DFT results

- strontium scandium oxide SrSc₂O₄ (Cmcm): r²SCAN + spin-orbit coupling band gap Eg including spin-orbit coupling (r2SCAN) 3.32 eV
- C₁₀H₁₆ (P-42₁c): r²SCAN + spin-orbit coupling band gap Eg including spin-orbit coupling (r2SCAN) 5.56 eV
- strontium vanadium nitride Sr₃VN₃ (P6₃/m): r²SCAN + spin-orbit coupling band gap Eg including spin-orbit coupling (r2SCAN) 0.48 eV
- C₉H₁₁NOS (P-1): r²SCAN + spin-orbit coupling band gap Eg including spin-orbit coupling (r2SCAN) 3.52 eV
- barium chloride BaCl₄ (P-1): r²SCAN + spin-orbit coupling band gap Eg including spin-orbit coupling (r2SCAN) 2.85 eV
- GeO2 (P1): r²SCAN + spin-orbit coupling band gap Eg including spin-orbit coupling (r2SCAN) 4.07 eV; vs measured: GeO2 (rutile, P42/mnm): band gap = 4.68 eV
- Mg3Nb2O8 (C2/m): r²SCAN + spin-orbit coupling band gap Eg including spin-orbit coupling (r2SCAN) 4.82 eV
- potassium chromium sulfide KCrS₃ (Immm): r²SCAN + spin-orbit coupling band gap Eg including spin-orbit coupling (r2SCAN) 1.09 eV